Simulation summary

[r2SCAN+rVV10] ferroelectric o-phase (Pca21) Hf0.5Zr0.5O2 (001) layer between two grounded Mo (110) contacts, 8 cation planes thick, ordered alloy, bcc Mo strained to fit the film, abrupt single-domain model, polarization counted from cubic fluorite, with Sr in place of all the outermost cations and 1 O removed for each outermost cation at its top interface, polarized away from the top interface, planes counted from the interface that the polarization points away from (remark: not checked against measurements): mean Bader charge per cation in cation plane 1 = 1.52 e, mean Bader charge per cation in cation plane 2 = 2.60 e, mean Bader charge per cation in cation plane 3 = 2.67 e, mean Bader charge per cation in cation plane 4 = 2.67 e, mean Bader charge per cation in cation plane 5 = 2.67 e, mean Bader charge per cation in cation plane 6 = 2.67 e
[r²SCAN] β-Si3N4, Al(Si)–Si(N), 3-fold Si-coordinated N site, mean distance 1.73 Å, total magnetic moment 1 μB for q = +1 and 0 μB for q = 0 (remark: one charge is never the lowest (negative U); the pair isn't bound at some charges; this method missed its lab check): donor level (+1/0) above Ev = 1.22 eV, donor level (+1/0) below Ec = 3.77 eV